Simulation summary

[B2GP-PLYP-D3(BJ)//ωB97X-D3(BJ)] the gas-phase dissociative ionization e⁻ + InCl(OEt) → In(OEt)⁺ + Cl + 2 e⁻ (remark: not checked against measurements): E_th (thermochemical, 0 K) = 10.22 eV
[PW6B95-D3(BJ)//ωB97X-D3(BJ)] the gas-phase abstraction Pt(MeCp)(CH3)3 + CH3 → Pt(cyclo[C(CH2)CHCHCHCH])(CH3)3 + CH4 (remark: the same calculation in ωB97M-V missed its lab check on activation energies): ΔH‡ (298 K, doublet path, vs. separated reactants) = 30.9 kJ mol⁻¹
[LAK with a full core hole on r2SCAN geometries] amorphous InGaZnO4, O atom (neighbours Zn at 2.02 Å (which has 3 O), Zn at 2.03 Å (4 O), In at 2.16 Å (6 O), In at 2.17 Å (6 O); 2.52 Å from the defect) at an O vacancy (charge 0; the missing O was bonded to 1 Ga and 2 Zn; nearest metals Ga at 1.5 Å, Zn at 1.5 Å, Zn at 2.2 Å, Ga at 3.2 Å and Ga at 3.6 Å), 1 eV broadening, energy scale calibrated to ZnO's measured peak (remark: such values missed their lab check; a learned potential made the glass): onset energy of the oxygen K-edge NEXAFS spectrum at the 0.25 Mb level = 531.55 eV, normalized first moment of the O K-edge XAS spectrum over 528–548 eV = 538.54 eV, oxygen K-edge absorption peak energy (1st of 2 peaks) = 533.1 eV, absorption peak position E_peak at the O K edge (peak 2 of 2) = 538.6 eV
[PBEsol] La-Rh-Cd compound La2Rh2Cd (P4/mbm), r²SCAN geometry: (ρ₀λ)_a, constant mean free path = 28.4 ×10⁻¹⁶ Ω m², ρ₀λ product along c (constant mean free path approximation) = 17.8 ×10⁻¹⁶ Ω m², ρλ product (constant mean free path, from the direction-averaged conductivity) = 23.7 ×10⁻¹⁶ Ω m²
[harmonic transition-state theory on r2SCAN+rVV10//rev-vdW-DF2] the reaction MoCl4* → MoCl3* + Cl* on Mo(110) precovered with 7.1 NH per nm², 1.12 nm² cell (remark: the same calculation in rev-vdW-DF2 missed its lab check on clean surfaces' barriers; the layer has a lower arrangement that the search missed; the barrier may be far too high, as the path may not begin at the reactant's lowest pose; the layer rearranges into a higher form than its reference, and a lower one may exist; the search may have missed a lower arrangement of the layer; may be too fast, as any rise to the separated fragments isn't counted): log₁₀ of the reaction probability per gas-surface collision at 300 °C, without blocking by the layer = 0.0
[r2SCAN-D4//ωB97X-D3(BJ)] gas-phase dissociative ionization e⁻ + Y(tBu)Cl2 → YCl2⁺ + tBu + 2 e⁻ (remark: not checked against measurements): E_th (thermochemical, 0 K) = 8.84 eV
[PBE0-D3(BJ)/SMD//B3LYP-D4] the aqueous cleavage of the Ge-Ge bond of Ge(OGeH3)3-GeH3 (a cluster model of germanium under its native oxide) by water, 3 further explicit waters, in pure water, associative path (remark: this method missed its lab check): G_rel of the reactant complex (RC) at 25 °C, with the infinitely separated reactants set to zero = 8.8 kJ mol⁻¹, G_rel of the 1st intermediate (adduct, T = 25 °C, referenced to separated reactants) = 87.3 kJ mol⁻¹, G(TS2) − G(separated reactants) for the Ge–Ge bond-breaking step at 25 °C = 150.2 kJ mol⁻¹, G_rel of intermediate 2 after bond scission and attachment of a new group to the center (25 °C, reference: separated reactants) = 130.9 kJ mol⁻¹, Gibbs free energy of TS3 (2 H transfers) relative to the separated reactants at 25 °C = 134.5 kJ mol⁻¹, Gibbs free energy change from the separated reactants to the product complex at 25 °C = 17.8 kJ mol⁻¹
[HSE06 ΔSCF] SiO2 on Si(001) under 1.5% biaxial tension, O atom (bonded to 3 Si at 1.75 to 1.92 Å; 2.6 Å from the defect's centre; 1.6 Å into the Si from the interface) at interstitial H (charge +1; 0.4 Å into the amorphous SiO2 from the interface) in a stack (remark: atoms' shifts narrowly missed their lab check; one small model of the interface; includes a wider rearrangement of the stack; includes this model's interface dipole): O 1s binding energy shift relative to the average inside the defect-free amorphous SiO2 = 0.46 eV